First-principles data

According to r2SCAN, harmonic, HfSi31 [I-43m] has a min. optical phonon freq. at Γ (DFT-r2SCAN, neg. if imag.) of 70 cm-1, a highest Γ-point phonon frequency without LO-TO splitting (r2SCAN) of 506 cm-1, a DFT (r2SCAN) frequency of the lowest-lying period-doubling lattice mode (imaginary taken as negative) of 57 cm-1, a largest imaginary phonon frequency (r2SCAN, given as negative, 0 if none) of 0 cm-1, a highest r2SCAN phonon frequency of 506 cm-1 and an average phonon frequency (r2SCAN) of 321 cm-1.